monoclinic CuAlTeSe(010) surface (space group Cc) was studied in r²SCAN, where its ionization energy equals 5.34 eV.
Within r²SCAN, monoclinic Na2HfTe3(10-1) surface (space group C2/m) is found to have an ionization energy of 5.09 eV.